C$_7$H$_{12}$Cl$_2$O (P-1); r²SCAN+rVV10 shifted to the HSE06 gap; refractive index n (λ → ∞) 1.60; electronic contribution to the dielectric constant 2.56; index of refraction at 589 nm 1.62; zero-frequency electronic birefringence Δn(0) 0.085; Δn(589 nm) 0.090; Abbe coefficient 61
Hf$_2$Ni$_6$Ge (P-3m1); DFT (r2SCAN); imaginary dielectric function ε$_2$ (interband only) at 0.5 eV 87; imaginary dielectric function ε$_2$ (interband only) at 0.75 eV 49; imaginary dielectric function ε$_2$ (interband only) at 1 eV 43; imaginary dielectric function ε$_2$ (interband only) at 1.25 eV 33; imaginary dielectric function ε$_2$ (interband only) at 1.5 eV 32; imaginary dielectric function ε$_2$ (interband only) at 2 eV 25